Computed values

With HSE06 on r²SCAN+rVV10 geometries, we obtain for a bilayer of WSSe (Se-W-S from the bottom) on WSSe (S-W-Se from the bottom) in AbA BaB stacking (stacking written from the bottom layer up, anion sites capitalized) (remark: not checked against measurements) a computed band gap of 1.98 eV.

Calculations on an adatom of H on free-standing monolayer WSe2 (2H) under 2% biaxial tension with rev-vdW-DF2 (remark: the same atoms are lower as another defect; not checked against measurements) yield a binding energy of the free neutral atom to the sheet (positive if bound) of 0.50 eV.